DFT results

SevenNet-l3i5 (machine-learned potential) gives InGaZnO₄ (R3m) a volume of 12.2 Å³/atom.
DFT (PBEsol) gives ordered Cs₀.₅Rb₁.₅PdH₄ (P-4) a volume of 21.0 Å³/atom.
SOGGA gives Pt2AgSe3 (P-3m1) a volume of 19.5 Å³/atom.
HSE06 hybrid DFT gives Sr₂PtLi (Cm) a volume of 33.2 Å³/atom.
r2SCAN meta-GGA gives Na₂CdSiSeS₃ (Cm) a volume of 21.6 Å³/atom.
DFT (PBEsol) gives Co₃Ga₂Al₂ (R-3m) a volume of 12.6 Å³/atom.
rSCAN predicts that ordered AlP₀.₅As₀.₅ (I-42d) has a volume of 21.6 Å³/atom.
PBEsol+D3 predicts that Ga₄AsP₂Bi (P-42m) has a volume of 23.2 Å³/atom.